- Rb2AcOsO6 (#225): r2SCAN density of states within about 0.4 eV of the Fermi level 0.506 states/eV per atom
- SrSbO2Cl (#63), neutral antimony vacancy, 30-atom supercell: r2SCAN mean outward shift of the defect site's first shell of neighbours 0.275 Å, largest shift of a host atom 0.408 Å
- LuCuSi (#194), yttrium at the lutetium position, substituted fraction x = 1/8: r2SCAN density of states within about 0.4 eV of the Fermi level 0.342 states/eV per atom
- WSTe (#51), two-dimensional crystal, 1 ML: PET-OMAD-S+D3(BJ) (machine-learned potential) cleavage energy 0.93 J/m2
- YMoN3 (#11): LDA (remark: doubtful: it includes the strain energy of another functional's geometry) formation energy -1.43 eV/atom
- In2AlAs3 (#5), (100)-oriented surface, 18.9 Å thin film: r2SCAN ionization potential 5.27 eV
- CuH3NCl (#199), sulfur at the chlorine position, substituted fraction x = 1/8: LDA (remark: doubtful: it includes the strain energy of another functional's geometry) substitution energy 1.80 eV
- Cs2MoOF5, slab cut parallel to the (100) plane, film thickness ~10 Å, {110}-oriented with respect to the parent cubic axes, Cl in place of the outermost F: HSE12 magnetic moment 0.11 μB/atom
- Ti6CoRu7Al2 (#5): PBEsol theoretical band gap 0.00 eV
- Y2MnAsO8 (#119), (100)-oriented surface, 3.5 Å thin film: PBEsol surface energy 0.65 J/m2
- VCrFe (#129): PET-OMat-S (machine-learned potential) bulk modulus 182 GPa
- CuZnAs (Cmc21), S substituting for As, 1 in 8: PET-OMAD-S (machine-learned potential) substitution energy -0.28 eV
- BaCoSe2O8 (C2/m): r2SCAN onset of strong absorption (10 per μm) 4.046 eV, reflectance at 589 nm 9.782 %, refractive index at 589 nm 1.910, extinction coefficient at 589 nm 0.001, refractive index at 193 nm 2.018, extinction coefficient at 193 nm 0.659
- T′-La2CuO4 (I4/mmm), Se substituting for Cu, 1 in 5: PBEsol substitution energy 0.27 eV
- CdAlAsSe (#160): PBEsol+D3 (remark: doubtful: it includes the strain energy of another functional's geometry) formation energy -0.50 eV/atom
- Na2Lu2S3O (C2): PET-OMAD-S+D3(BJ) (machine-learned potential) (remark: doubtful: the cell's symmetry or starting geometry may have kept it from a lower structure) volume 18.2 Å³/atom